Calculated properties

Crystal & Space group & Functional & Result \\
\hline
CuSc$_{6}$S$_{4}$ & Cmcm, no. 63 & DFT-r2SCAN & interband part of Im ε(ω) at a photon energy of 0.5 eV 62; interband part of Im ε(ω) at a photon energy of 0.75 eV 35; interband part of Im ε(ω) at a photon energy of 1 eV 27; interband part of Im ε(ω) at a photon energy of 1.25 eV 27; interband part of Im ε(ω) at a photon energy of 1.5 eV 19; interband part of Im ε(ω) at a photon energy of 2 eV 9.4 \\
CrMnCo$_{2}$ & P4/mmm, no. 123 & DFT-r2SCAN & size of the Mn NMR quadrupolar coupling C$_{Q}$ 24.1 MHz; position of the highest-frequency peak in the manganese NQR spectrum 7.24 MHz; electric field gradient V$_{zz}$ at Co -3.83 ×10²¹ V/m²; cobalt electric field gradient (EFG) asymmetry parameter 0.60; size of the Co NMR quadrupolar coupling C$_{Q}$ 38.9 MHz; position of the highest-frequency peak in the cobalt NQR spectrum 8.03 MHz \\
NiPt6Cu & C2/m & DFT-r2SCAN & Ni 3d projected DOS at the Fermi level (states/eV per Ni atom) 1.04; Pt 5d projected DOS at the Fermi level (states/eV per Pt atom) 1.13; Cu 3d projected DOS at the Fermi level (states/eV per Cu atom) 0.27 \\
Be$_{2}$Sn$_{2}$AsP$_{3}$ & C2, no. 5 & r²SCAN with spin–orbit coupling & spin-orbit split-off energy 0.15 eV; spin splitting ΔE$_{VB}$ 4 meV; VB spin-splitting coefficient α 0.37 eV Å; SOC-induced conduction-band spin splitting 3 meV \\